## gaseous GeCl3(Me-amd), name: trichloro(N,N'-dimethylacetamidinato)germane
G0W0@ωB97X-D3(BJ)//ωB97X-D3(BJ) results
remark: not checked against measurements
BE of occupied level 20 (levels counted from the highest, degeneracies grouped): 22.0 eV
BE of occupied level 21 (levels counted from the highest, degeneracies grouped): 24.0 eV
BE of occupied level 22 (levels counted from the highest, degeneracies grouped): 24.3 eV
BE of occupied level 23 (levels counted from the highest, degeneracies grouped): 24.4 eV
BE of occupied level 24 (levels counted from the highest, degeneracies grouped): 24.4 eV
BE of occupied level 25 (levels counted from the highest, degeneracies grouped): 25.3 eV

## a-In–Ga–Zn–O with cation ratio In:Ga:Zn = 2:1:3, O atom (bonded to 1 In and 2 Zn; 4.00 Å from the defect) at an O vacancy with one H 3.6 Å away (charge -1; as H on metal; the missing O was bonded to 1 In, 2 Ga and 1 Zn; the metals nearest to the vacant site are Ga at 1.3 Å, In at 1.7 Å, Zn at 2.7 Å, Ga at 3.1 Å and Zn at 3.3 Å)
LAK on r2SCAN geometries results
remark: such values missed their lab check; a learned potential made the glass; metals trap two of the electrons, and in HSE06 such forms are almost never as stable as charge +1
electric quadrupole coupling constant C_Q of the O-17 nucleus: 4.80 MHz

## hydroxylated monoclinic HfO₂(001) slab carrying 7.6 bridging OH groups per square nanometer, band of the O-H stretch of hydrogen-bonded OH bonded to two Hf (the lower in wavenumber of 2 such; one mode per cell) at the reacting site after the step O-H* + MoO2Cl2 → O-MoO2Cl* + HCl, 1.1 nm² cell
rev-vdW-DF2 results
remark: such values missed their lab check in r2SCAN+rVV10; the product may have lower forms
wave number (harmonic): 2816 1/cm

## aqueous scission of the scandium–nitrogen bond in Sc(OH)₂(H₂O)-NHSc(OH)₂(H₂O) (a molecular model for ScN) by HF in the presence of H₃O⁺, 3 further explicit waters, etchant at 1 mol/L, its parts already together, a path on which the metal first binds the new group
ωB97M-V/C-PCM//B3LYP-D4 results
remark: this method missed its lab check; the change with temperature is unreliable; the metal has fewer neighbors than in many solids, so may react far more easily than its film; the metal may hold too few waters; ωB97M-V's barriers on metals are below measured ones; forms with a further bridge, which can be much lower, were left out
log₁₀(k_TST/s⁻¹) per bond (80 °C, [preassociated etchant] = 1 M): 4.2

## BN [F-43m], Si on B's site, net spin 1 μB at charge 0 and 0 μB at charge -1
DFT-HSE06 results
remark: one charge is never the lowest (negative U)
(0/-) acceptor level above the valence band: 5.71 eV
(0/-) acceptor level below the conduction band: 0.08 eV

## hydroxylated (111)-oriented slab of bixbyite In₂O₃ with 3.4 bridged OH groups per nm², surface In atom (bonded to 5 O, and to O of the adsorbate; 1.3 Å below the adsorbate-free surface's top heavy atom; one of 3 alike) beside the adsorbed product of the step OH* + H2O2 → OOH* + H2O, coverage 0.56 per nm²
PBEsol ΔSCF on r2SCAN+rVV10 geometries results
remark: its calibration, in a metal, may not carry over; the product may have lower forms
In 3d5/2 core ionization energy (relative to the vacuum level of the surface with no adsorbate, calibrated using one experimental peak): 448.59 eV

## silanol-terminated SiO₂(101) in the α-cristobalite structure, αOH = 4.9 OH/nm² (single silanols only), reaction O-Co(MeCp)* + H2O → O-Co(OH)* + MeCpH (co-reactant's ligand exchange; following O-H* + Co(MeCp)2 → O-Co(MeCp)* + MeCpH; the grafted Co is bonded to one O and one OH of the surface), 1.63 nm² cell
transition-state theory on HSE06-D3(BJ)//r2SCAN+rVV10 results
remark: r2SCAN+rVV10 missed its lab check on barriers; a higher saddle may lie on the way; a spin crossing wasn't calculated; the products lie above the transition state; the reference surface relaxed to a lower form
common logarithm of the rate constant in s⁻¹ for the adsorbed reactant to cross the barrier at 300 °C: 6.8
common logarithm of the rate constant in s⁻¹ for the adsorbed reactant to cross the barrier at 400 °C: 7.7

## transition state of the gas-phase ligand metathesis of WBr₅ with TiCl₄ yielding WBr₄Cl and TiBrCl₃, doublet path, step 2 of 2
ωB97X-D3(BJ) results
absolute value of the imaginary frequency: 28 1/cm
bond length d_Br–Ti of the additional bond between the two reacting species: 2.64 Å
Mayer bond order of the additional Br–Ti bond between the two reactants: 0.59
net charge of the first reactant fragment from Hirshfeld population analysis: 0.08 e
α minus β electron population on the first reactant's atoms: 1.00

## clean Rh(111), ordered monolayer of the thiol C6H5F9S (R-SH → RS* + ½ H2, R = 1H,1H,2H,2H-perfluorohexyl), 2.3 molecules per nm², 1 per cell
rev-vdW-DF2 results
remark: this kind of calculation missed its lab check
monolayer thickness d between the uppermost atoms of the uncoated substrate and of the molecules, neglecting H: 7.2 Å

## gallium mononitride, Li-F pair (Li_Ga–F_N), charge +1, spin 1/2, about Cs symmetry, nucleus: N with 4 Ga at 1.95 to 1.96 Å, 3.0 Å from the atom with the most spin, mean of 2 alike
r2SCAN on HSE06 geometries results
¹⁴N quadrupole coupling constant e²qQ/h: 0.29 MHz
net spin within the atom's Voronoi cell: 0.050 electrons

## interstitial H near the interface of non-crystalline SiO₂ on β-Ga₂O₃(2̄01), 1.6 Å into the amorphous SiO2 from interface 2, bonded to 1 O at charge +1, bonded to 1 Ga at charge -1
HISS results
remark: one site in one model; the H stays a proton, with its electrons on the stack's own atoms; not converged with the cell's size; its depth differs with its charge; the same calculation in HSE06 missed its lab check
effective correlation energy U (negative for negative-U behavior), charge state 0: -3.82 eV

## cadmium(II) telluride, Pd dopant on a Cd site, net spin 3 μB at charge +1 and 2 μB at charge 0
DD-r2SCAN results
remark: from an extrapolated curve; such barriers missed their lab check, and real ones can be far lower
height of the crossing point above the initial-state minimum in the configuration coordinate diagram, hole capture at q = 0: 0.01 eV